ScHfAg2Sn2 (P3m1)
functional: r²SCAN
interband ε2 (0.5 eV): 11
interband ε2 (0.75 eV): 21
interband ε2 (1 eV): 28
interband ε2 (1.25 eV): 29
interband ε2 (1.5 eV): 30
interband ε2 (2 eV): 20

rhombohedral Al3MnSc2 (R-3m)
functional: r²SCAN
formation energy: -0.50 eV/atom

C8H13ClN2O4Pd (P21/m)
functional: r²SCAN+rVV10
mean electron effective mass: 28.00 m_e

tetragonal MgNiRh2 (P4/mmm)
functional: r²SCAN
electrons per atom (filled shells, Ni 3d): 8.7
band centre from the Fermi level (filled shells, Ni 3d): -2.09 eV
electrons per atom (filled shells, Rh 4d): 8.6
band centre from the Fermi level (filled shells, Rh 4d): -2.35 eV

monoclinic AsRh4Si3 (Pm)
functional: r²SCAN
resistivity times mean free path along worst axis: 84.7 ×10⁻¹⁶ Ω m²

monoclinic AuBiCaSe3 (P2_1/m)
functional: r²SCAN+rVV10
mean Bader basin volume (Ca): 13.7 Å³
mean Bader basin volume (Bi): 22.6 Å³
mean Bader basin volume (Au): 23.1 Å³
mean Bader basin volume (Se): 28.9 Å³

orthorhombic Ga2HfIr (Cmcm)
functional: r²SCAN
reflectance (450 nm): 47 %
reflectance (550 nm): 50 %
reflectance (633 nm): 56 %
reflectance (650 nm): 57 %

monoclinic FeH6K2Na (C2/c)
functional: r²SCAN
mean Bader charge (K): 0.79 e
mean Bader charge (Na): 0.84 e
mean Bader charge (Fe): 0.76 e
mean Bader charge (H): -0.53 e

monoclinic Ba2InRh2 (C2/c)
functional: r²SCAN
reflectance (450 nm): 49 %
reflectance (550 nm): 49 %
reflectance (633 nm): 53 %
reflectance (650 nm): 53 %

monoclinic ordered Sc2Te0.5Se0.5 (P2_1/m)
functional: r²SCAN
magnetisation: 0.15 T
spin polarisation at Fermi level: 0.0 %

tetragonal Au4Ca2Ge3Sn (P-4m2)
functional: r²SCAN
states at Fermi level with spin-orbit coupling: 0.34 per eV per atom

orthorhombic antimony(III) chloride (SbCl3) (Pnma)
functional: r²SCAN+rVV10
formation energy: -1.10 eV/atom
experiment: formation enthalpy -382 kJ/mol (298 K)